Computed values

## orthorhombic NiPtGe2 (Pmc21)
DFT (PBE) results
largest Pt–ligand distance in the first coordination shell: 2.923 Å

## monoclinic NiPt7Ge3Si5 (Pm), (001) biaxial strain, ε = +1.2%
DFT (PBEsol) results
largest Pt–ligand distance in the first coordination shell: 3.004 Å
relative change in the (001) interplanar spacing: -1.268 %

## monoclinic Pd3PtGe4 (Pm), (001) biaxial strain, ε = -2%
DFT (PBEsol) results
largest Pt–ligand distance in the first coordination shell: 2.989 Å
relative change in the (001) interplanar spacing: 2.507 %

## monoclinic Pt4Si3Ge (Pm), (001) biaxial strain, ε = +3%
r2SCAN meta-GGA results
largest Pt–ligand distance in the first coordination shell: 3.105 Å
relative change in the (001) interplanar spacing: -2.721 %